## La2SnBr2 in R-3m, +2% biaxial strain in the (0001) plane, other dimensions held
HSE06+D3 results
mean NN distance: 3.153 Å
shortest La–neighbor distance in the first coordination shell: 3.135 Å
maximum distance from La to its first-shell neighbors: 3.225 Å

## monoclinic CoY3Te in P2_1/m, shear strain of +3% between the [010] and [100] directions
r²SCAN results
mean NN distance: 2.838 Å
shortest Te–neighbor distance in the first coordination shell: 3.137 Å
maximum distance from Te to its first-shell neighbors: 3.341 Å

## tetragonal Au4Ti in I4/m, under uniaxial strain of +3% in the [110] direction, other dimensions fixed
r²SCAN results
mean NN distance: 2.821 Å
shortest Au–neighbor distance in the first coordination shell: 2.815 Å
maximum distance from Au to its first-shell neighbors: 3.150 Å

## 1T'-TaTe2, (100) plane strained biaxially by +3%, remaining dimensions unchanged
r2SCAN+D3(BJ) results
mean NN distance: 2.751 Å
shortest Ta–neighbor distance in the first coordination shell: 2.676 Å
maximum distance from Ta to its first-shell neighbors: 2.942 Å